Calculated properties

When the (0001) surface of AlSiSe3 (P-31m) (terminated by 3 Se, with Si beneath, from the bulk band edges) is calculated with r²SCAN+rVV10, the ionization potential is 6.04 eV.
When the (101) surface of LuTaO4 (I41/a) (ending in O over Lu, from the bulk band edges) is calculated with DFT-HSE06, the ionization potential is 6.70 eV.
When the (100) surface of Gd2ZnO4 (C2/m) (O-terminated, with O and Gd beneath, from the bulk band edges) is calculated with DFT-HSE06, the ionization potential is 7.03 eV.
We ran DFT-r2SCAN on the (01-5) surface of Cu4In3AlSe8 (P1) (Cu4In3AlSe6-terminated, with 2 Se beneath, from the bulk band edges) and found that its ionization potential is 5.07 eV.